Calculated properties

[LDA (VWN)] Au1 Hf1 Li2 in F4̄3m, no. 216: density of states within about 0.2 eV of the Fermi energy = 1.211 states/eV per atom, mean magnitude of the group velocity on the Fermi surface = 1.431 10⁵ m/s
[r2SCAN-L] Cu1 V1 in P4/nmm, no. 129, pressurized to 16 GPa: density of states within about 0.2 eV of the Fermi energy = 1.130 states/eV per atom, mean magnitude of the group velocity on the Fermi surface = 2.396 10⁵ m/s
[DFT-PBEsol] CdLaAuGa in F-43m: density of states within about 0.2 eV of the Fermi energy = 0.394 states/eV per atom, GH = 21.03 GPa, E_VRH = 57.91 GPa, elastic stiffness coefficient c11 = 103.7 GPa, elastic stiffness coefficient c12 = 65.65 GPa, elastic stiffness coefficient c44 = 22.49 GPa
[r2SCAN-L] TaMnIrNi in Pmmm, on the lattice of VMnIrNi: density of states within about 0.2 eV of the Fermi energy = 0.715 states/eV per atom, mean magnitude of the group velocity on the Fermi surface = 3.496 10⁵ m/s, near-EF spin polarization = -15.03 %, max. atomic spin moment ms = 2.517 Bohr magnetons
[DFT-r2SCAN] Co1 Fe3 Ni2 in Pmmm, no. 47: density of states within about 0.2 eV of the Fermi energy = 0.756 states/eV per atom, near-EF spin polarization = -65.81 %, max. atomic spin moment ms = 3.020 Bohr magnetons
[DFT-r2SCAN] MnAl (manganese aluminum) in Cmcm, no. 63: density of states within about 0.2 eV of the Fermi energy = 0.527 states/eV per atom, mean magnitude of the group velocity on the Fermi surface = 5.142 10⁵ m/s, near-EF spin polarization = -38.71 %, max. atomic spin moment ms = 3.365 Bohr magnetons [lab value: MnAl (τ, P4/mmm): ordered moment = 1.94 μB (for Mn)]
[r2SCAN+SOC] Hf1 In1 S2 in R3̄m, no. 166: density of states within about 0.2 eV of the Fermi energy = 0.389 states/eV per atom, mean magnitude of the group velocity on the Fermi surface = 6.067 10⁵ m/s
[DFT (LDA)] Ag3Si in Pmm2: density of states within about 0.2 eV of the Fermi energy = 0.297 states/eV per atom, mean magnitude of the group velocity on the Fermi surface = 9.289 10⁵ m/s
[HSE03] ordered Zr₀.₅Ti₀.₅Zn₂ in Pmmm, no. 47: density of states within about 0.2 eV of the Fermi energy = 0.603 states/eV per atom
[vdW-DF-cx] Cu2 Mo1 Ti3 in P3̄m1, no. 164: density of states within about 0.2 eV of the Fermi energy = 1.091 states/eV per atom
[PBEsol+SOC] ZrPdTe4 in P-3m1: density of states within about 0.2 eV of the Fermi energy = 0.414 states/eV per atom
[DFT (LDA)] LaAgSb in P63/mmc: density of states within about 0.2 eV of the Fermi energy = 0.780 states/eV per atom